First-principles data

* VOCl (space group Pmmn, orthorhombic), (001) plane strained biaxially by -1.6%: LAK net magnetization 0.67 μB/atom
* CdZnSi (space group P-6m2, hexagonal): rSCAN density of electronic states g(E) within roughly 0.2 eV on either side of the Fermi level 0.366 states/eV per atom
* Ca2TiSiO6 (space group P4/mmm, tetragonal), ordered P4/mmm structure with 67% unlike-atom pairs: PET-OMAD-S (machine-learned potential) relative energy E_rel (reference: Fm-3m ordering) 26.95 meV atom⁻¹
* FeSe (space group Fm-3m), at 3 GPa: PBEsol lattice parameter along the a axis 4.970 Å, mass density 7.295 g/cm³, average nearest-neighbour interatomic distance 2.485 Å, mean distance d_avg of the 6 nearest atoms from the Fe site 2.485 Å; vs expt.: FeSe (P4/nmm) at ambient pressure: density 6.7 g/cm³ (300 K)
* GaAlO3 (space group Pmn21), +1% biaxial strain in the (001) plane, other dimensions held: LDA m_e* 0.39 mₑ
* Bi2Sb4SeTe8 (space group Cm, monoclinic), (100) plane strained biaxially by +4.5%, remaining dimensions unchanged: r²SCAN+D3(BJ) average nearest-neighbour interatomic distance 3.013 Å, shortest bond length from Sb to its first coordination sphere 2.721 Å, longest center-to-vertex distance in the Sb coordination polyhedron 3.294 Å
* Ag6InSi (space group P4/mmm, tetragonal), (001) plane strained biaxially by +1%: PBEsol density of electronic states g(E) within roughly 0.2 eV on either side of the Fermi level 0.294 states/eV per atom, strain energy per atom 0.645 meV atom⁻¹, mean in-plane stress σ_∥ (positive = tensile) 0.929 GPa
* Zr4RuPt3Si4 (space group Pm, monoclinic), +2% uniaxial strain parallel to [010]: PBE cell volume per atom 16.6 A^3/atom
* Pd4SiGe3 (space group Pm): WC (remark: doubtful: it includes the strain energy of another functional's geometry) E_form -0.52 eV per atom
* HfTaS2Se2, sheet: PBE average nearest-neighbour interatomic distance 2.540 Å, distance between the outermost atomic planes 3.322 Å, lattice parameter along the a axis 3.553 Å, b-axis length 6.174 Å, mean distance d_avg of the 6 nearest atoms from the Ta site 2.578 Å
* HfTe2 (space group Pa-3): PBEsol cell volume per atom 28.7 A^3/atom
* VSnS3Se (space group P21/m, monoclinic), +0.75% uniaxial strain parallel to [001]: PBE+D3(BJ) lattice parameter along the a axis 6.368 Å, b-axis length 3.467 Å, cell parameter along the c axis 11.15 Å, mass density 4.656 g/cm³, average nearest-neighbour interatomic distance 2.436 Å, shortest bond length from Sn to its first coordination sphere 2.541 Å